zinc-blende Si0.5Ge0.5 [F-43m, cubic], pair made of H in an interstitial position and a substitutional Sn impurity at the Ge site, an ordered alloy, charge -1, C3v symmetry, local vibrational mode: the 3rd highest of 4, mostly of atoms other than the defect's H, degenerate by DFT-r2SCAN (remark: the cell may be too small) => harmonic frequency shift on substituting ³⁰Si for ²⁸Si at a neighboring site 1.61 Å from the defect H atom -7.3 cm⁻¹
the gas-phase reaction WF6 + SiF(OH)(OSiH3)2 → W(OSiF(OSiH3)2)F5 + HF, second reactant: a molecular model of a silanol beside a fluoride; surface modeled: silica by ωB97M-V//ωB97X-D3(BJ) (remark: not checked against measurements) => enthalpic barrier at 298 K from infinitely separated reactants along the singlet reaction path 53.1 kJ/mol
a-In–Ga–Zn–O with cation ratio In:Ga:Zn = 2:2:1, O atom (of a hydroxyl; neighbours Ga at 1.94 Å (which has 4 O), In at 2.23 Å (6 O), In at 2.36 Å (6 O); H at 0.984 Å; 0.98 Å from the defect) at interstitial H (charge -1; as a hydroxyl; nearest metals Ga at 2.6 Å, In at 2.6 Å, Ga at 2.6 Å, In at 2.7 Å and Ga at 3.1 Å) by LAK on r2SCAN geometries (remark: such values missed their lab check; a learned potential made the glass; it may ionize in a larger cell; metals trap two of the electrons, and in HSE06 such forms are almost never as stable as charge +1) => ¹⁷O quadrupole coupling constant (C_Q) -5.44 MHz, EFG tensor asymmetry 0.30
gas-phase dissociation SeMe(CF3)⁻ (in loosely held pieces) → Se(CF3) + CH3⁻ by ωB97M-V//ωB97X-D3(BJ) (remark: not checked against measurements) => dissociation energy at 0 K 2.95 eV
wurtzite ZnO co-doped with Li (25% of cation sites) and Sc (25% of cation sites), zero pressure, one Zn24Li12Sc12O48 SQS, single-domain state by DFT (LDA) (remark: the same calculation in r2SCAN+rVV10 missed its lab check; uncertain, as one strain is very soft) => d33 148.0 pm/V, d31 -61.5 pm/V, d15 -5.8 pm/V
Ga8Ag3Y3 [Immm, orthorhombic], r²SCAN geometry, a < b < c setting by LAK => average carrier speed at the Fermi level 5.96 ×10⁵ m/s
gaseous C6H3F2 (SMILES Fc1c[c]cc(F)c1) by ωB97M-V//ωB97X-D3(BJ) (remark: not checked against measurements) => adiabatic IP 8.83 eV
a-SiO2 slab with 4.1 surface OH per nm², reaction [CH3O3S]* + Hf(NMe2)4 → NMe2* + [CH3O3S]Hf(NMe2)3 (Hf(NMe2)4 = tetrakis(dimethylamido)hafnium) at a full inhibitor layer of methanesulfonic acid (bound by MeSO3H + OH* → CH3SO3* + H2O; 3.4 per nm²), 1.45 nm² periodic slab, gas held at 10 Pa by transition-state theory on optB88-vdW//r2SCAN+rVV10 (remark: not checked against measurements; an unconfirmed saddle; one patch of a glass that a learned potential made; the separated products may be too high; the slab has a lower form; with estimated vibrations) => log10 of net reaction events per site per second at 150 °C, disregarding competing reactions -2.6, log10 of net reaction events per site per second at 250 °C, disregarding competing reactions -3.2, log10 of net reaction events per site per second at 350 °C, disregarding competing reactions -3.5
ZrCl4 on bare hex-La2O3(0001), molecularly adsorbed at 0.83 per nm² by ωB97M-V//r2SCAN+rVV10 (remark: not checked against measurements) => adsorption energy E_ads (negative = exothermic) -2.99 eV
amorphous HfO2 surface with OH at an areal density of 6.7 nm⁻², F atom (bonded to H; accepting an H bond from O) of intact adsorbed HF, adsorbed at an areal density of 0.84/nm² by r2SCAN on r2SCAN+rVV10 geometries (remark: one small patch, and a learned potential made the glass; partly dissociated, with a bond stretched by over 18%; at best metastable, as a reacted form is lower) => initial-state Bader charge of F (no core hole) -0.80 e, F Bader charge (core-hole state, incl. hole charge) 0.01 e, core-hole-induced increase in the adsorbate's Bader electron count (overestimates CT) 0.19
a-In–Ga–Zn–O with cation ratio In:Ga:Zn = 1:4:1, O atom (bonded to 1 In and 3 Ga; to 1 In and 2 Ga without the defect; 2.84 Å from the defect) at interstitial H (charge -1; as H on metal; nearest metals Ga at 1.6 Å, Ga at 1.7 Å, Ga at 2.9 Å, Ga at 3.1 Å and Ga at 3.2 Å) by DFT-r2SCAN (remark: not checked against measurements; a learned potential made the glass; usually not the lowest form at this charge; without the cell's charged background, about 0.2 eV higher per unit of positive charge; with the core hole its sign may differ) => O 1s XPS binding energy shift (initial-state approximation) referenced to the mean of all O sites in the defect-free film 0.14 eV, initial-state contribution to the O 1s binding energy shift, referenced to the same atom with no defect present 0.23 eV
Cu on Zr's site in amorphous Zr41Si11N48, mean over sites by RPBE on r2SCAN geometries (remark: not checked against measurements; a learned potential made the glass; some hops differ from the host atom's; some hops don't start from their lowest state; sites were chosen for an easy hop of the host's atom) => vacancy binding energy, Eb, with a neighbouring Zr vacancy (positive if attractive) -0.85 eV
bare Cu(111) surface, C atom (bonded to 3 H and Si) of intact adsorbed SiH3Me, adsorbed at an areal density of 1.14/nm² by r2SCAN ΔSCF on r2SCAN+rVV10 geometries (remark: not checked against measurements) => core-level C 1s binding-energy shift (relative to C bonded to 3 H and Si in gaseous SiH3Me, after adding the adsorbate-free surface's work function) -1.56 eV, initial-state part of the C 1s shift (relative to C bonded to 3 H and Si in gaseous SiH3Me, after adding the adsorbate-free surface's work function) 0.75 eV, final-state (screening) part of the C 1s shift (relative to C bonded to 3 H and Si in gaseous SiH3Me, after adding the adsorbate-free surface's work function) -2.31 eV
MoS2/WS2/MoS2 trilayer with AbA CaC AbA stacking, bottom-up stacking notation, uppercase anions, strained into a commensurate 1×1 cell by DFT (LDA) (remark: not checked against measurements) => interplanar spacing across the van der Waals gap between layers 1 and 2 from the bottom 2.916 Å, interplanar spacing across the van der Waals gap between layers 2 and 3 from the bottom 2.916 Å
aqueous hydrolysis of the Si-O bond of Si(NH2)2(OH)-OSiH3 (SiON cluster model) assisted by H3PO4, 3 additional explicit water molecules, 1 M etchant, associative mechanism by B3LYP-D4/C-PCM (remark: this method missed its lab check; probably overstates the barrier, as another protonated group would leave first) => Gibbs free energy rise ΔG (25 °C, between the two barrier-defining points of ωB97M-V) 68.1 kJ/mol
reaction Mo(CH3C(CH2)(CH3)N)((CH3)3CN)* → Mo((CH3)3CN)* + CH3C(CH2)(CH3)N* on Si-terminated Mo3Si(110) by harmonic transition-state theory on optB88-vdW//rev-vdW-DF2 (remark: the same calculation in rev-vdW-DF2 missed its lab check on barriers) => base-10 logarithm of the forward reaction rate constant in s⁻¹ at 200 °C 3.5, base-10 logarithm of the forward reaction rate constant in s⁻¹ at 300 °C 5.3, base-10 logarithm of the forward reaction rate constant in s⁻¹ at 400 °C 6.5, log10 of the reverse rate constant in s⁻¹ at 300 °C, per site at unit coverages 6.0
layer of atomic O on the Rh(111) surface, 5.3 O atoms per nm² by BEEF-vdW on rescaled rev-vdW-DF2 geometries (remark: the same calculation in rev-vdW-DF2 missed its lab check on pure metals) => mean adsorption energy per O atom (O taken from gaseous H2O minus H2, negative if exothermic) 0.50 eV
SiH2(NEt2)2 adsorbed on Si(100)-(2×1), with one H on each dimer atom, coverage 0.42 per nm², intact by rev-vdW-DF2//r2SCAN+rVV10 (remark: not checked against measurements) => adsorption energy E_ads (negative = exothermic) -0.59 eV
amorphous indium zinc oxide with an atomic In:Zn ratio of 5:1, O atom (bonded to 3 In and 1 Zn at 1.95 to 2.56 Å), undefected host, quenched structure no. 1 by r2SCAN with semicore states (remark: such values missed their lab check; a learned potential made the glass) => ¹⁷O quadrupole coupling constant (C_Q) 2.43 MHz
CH2CCHCCH2(ads) → CH2CCHCCH(ads) + H(ads) on the Mo(111) surface by RPBE//rev-vdW-DF2 => forward barrier Ea,fwd, referenced to the adsorbed reactant 0.54 eV
reduced-density amorphous InGaZnO4 (ρ = 4.75 g cm⁻³), Zn atom (bonded to 4 O; 3.09 Å from the defect) at interstitial H (charge -1; as H on metal; nearest metals In at 1.8 Å, Ga at 3.0 Å, Ga at 3.0 Å, In at 3.0 Å and Zn at 3.1 Å) by LAK on r2SCAN geometries (remark: such values missed their lab check; a learned potential made the glass; usually not the lowest form at this charge) => ⁶⁷Zn quadrupolar coupling constant C_Q 41.3 MHz
a-In–Ga–Zn–O with cation ratio In:Ga:Zn = 2:1:1, interstitial H (charge -1; with two electrons trapped on metals) by DFT-r2SCAN (remark: not checked against measurements; a learned potential made the glass; without the cell's charged background, about 0.2 eV higher per unit of positive charge; with the core hole its sign may differ; most sites may ionize in a larger cell; some sites aren't minima in HSE06; most sites include a lasting rearrangement of the glass; most sites are probably less stable than at charge +1) => defect-induced change in the average initial-state 1s binding energy of the same non-hydroxyl oxygen atoms within 4 Å of the defect (mean across 27 sites) -0.07 eV, defect-induced change in the average initial-state 1s binding energy of the same non-hydroxyl oxygen atoms within 4 Å of the defect (minimum across 27 sites) -0.29 eV, defect-induced change in the average initial-state 1s binding energy of the same non-hydroxyl oxygen atoms within 4 Å of the defect (maximum across 27 sites) 0.24 eV
the gas-phase reaction RuCp2 + C6H5OH → Ru(OC6H5)Cp + CpH, second reactant: a molecular model of a phenolic hydroxyl; surface modeled: an oxidised carbon mask, or a resist by PBE0-D3(BJ)//ωB97X-D3(BJ) (remark: not checked against measurements; the saddle lies below the separated products) => enthalpic barrier at 298 K from infinitely separated reactants along the singlet reaction path 175.0 kJ/mol
[In(H2O)6]³⁺(aq) + C2F3O2⁻(aq) ⇌ [In(C2F3O2)(H2O)5]²⁺(aq) + H2O, ligand, in any protonation state: trifluoroacetate by r2SCAN-D4/SMD//B3LYP-D4 with no outer waters (remark: the same calculation in ωB97M-V/SMD missed its lab check; the method's mean absolute error on like measurements is 8.8 log units) => decadic logarithm of the complexation constant at 25 °C 5.9
the aqueous cleavage of the B-O bond of [B(OH)2F-OSiH3]⁻ (a cluster model of borosilicate glass) by water, 3 further explicit waters, in pure water, dissociative path by ωB97M-V/SMD//B3LYP-D4 (remark: this method missed its lab check) => gas-phase electronic component of the free-energy barrier at 25 °C -43.4 kJ/mol, implicit solvation contribution to the free energy barrier at 25 °C 63.9 kJ/mol, contribution of the zero-point energy change to the free energy of activation at 25 °C 2.4 kJ/mol, thermal enthalpy contribution to the Gibbs free energy of activation at 25 °C 0.6 kJ/mol, entropic contribution (−TΔS‡) to the Gibbs free energy of activation at 25 °C 40.9 kJ/mol
gaseous Ti(OMe)2⁺, doublet, cation of: dimethoxotitanium by ωB97X-D3(BJ) => zero-point energy correction 2.292 eV
amorphous indium zinc oxide with an atomic In:Zn ratio of 1:1, Zn atom (neighbours O at 1.89, 1.93 and 1.99 Å; H at 1.66 Å; nearest metal Zn at 2.95 Å; 1.66 Å from the defect) at interstitial H (charge -1; as H on metal; nearest metals Zn at 1.7 Å, In at 1.9 Å, Zn at 2.5 Å, Zn at 3.2 Å and In at 3.3 Å) by DFT-r2SCAN (remark: not checked against measurements; a learned potential made the glass; usually not the lowest form at this charge; without the cell's charged background, about 0.2 eV higher per unit of positive charge; with the core hole its sign may differ) => Zn 1s XPS binding energy shift (initial-state approximation) referenced to the mean of all Zn sites in the defect-free film 0.14 eV, initial-state contribution to the Zn 1s binding energy shift, referenced to the same atom with no defect present 0.53 eV
dangling bond on a Ga atom back-bonded to two As and one O, near the interface between Al2O3 and GaAs(001) terminated by Ga, 0.5 Å into the GaAs from interface 2, the lower cation-terminated (001) face of GaAs against Al2O3, total charge 0, reaction: Ga• + NH3 → Ga-NH2 + H by HISS (remark: one path at one site in one model; the released atom ends up bonded, not free; not checked against measurements) => ETS relative to neutral DB + NH3(g) 1.20 eV, EFS relative to neutral DB + NH3(g) 0.64 eV
molybdenum disilicide, ledge along [1-11] on the (110)-oriented surface, C11b structure, unreconstructed, one layer high, from the vicinal (2 1 -1) surface with terraces 5.9 Å wide, third lowest-energy edge termination in PBEsol at midway chemical potentials, whose least coordinated atom is Mo with 5 neighbours, with 1 fewer Si atom per period than the crystal and its terraces would have by LDA on rescaled PBEsol geometries (remark: such dipoles came out smaller than the few measured ones) => electric dipole moment of one repeat length of step (positive for work function change ΔΦ < 0) 0.341 D
first transition state in the aqueous cleavage of the Ge-Ge bond of Ge(GeH3)(OH)2-GeH3 (a cluster model of germanium) by HF2⁻ with NH4⁺, 3 further explicit waters, etchant at 1 mol/L, its parts already together, direct path with no adduct; at this point: Ge-F forms and Ge-Ge breaks by B3LYP-D4/C-PCM => Ge(central)–Ge(leaving) bond length 3.543 Å, unsigned wavenumber of the imaginary mode 51 cm⁻¹, bond-forming Ge–F distance 1.823 Å, angle θ between the incipient bond and the bond to the leaving group (LG) 165 deg
the gas-phase dissociative electron attachment e⁻ + RhMeCl → RhCl⁻ + CH3 by ωB97M-V//ωB97X-D3(BJ) (remark: not checked against measurements; spin-contaminated) => thermodynamic threshold energy at 0 K 0.54 eV
beta-Si3N4 (0001) surface bearing 6.0 NH2 and 6.0 NH per nm², etch step (*N)2(*NH)Si(NH2) + HCl(g) → (*N)2(*NH)SiCl + NH3(g) (HCl replacing NH2), surface area of 1.50 nm² per cell by r2SCAN+rVV10 (remark: the saddle covers only a later part of the step) => q_Bader(Si, reacting atom) at the TS 3.09 e, q_Bader(N, reacting atom) at the TS -1.09 e, q_Bader(Cl, reacting atom) at the TS -0.78 e, q_Bader(H, reacting atom) at the TS 0.36 e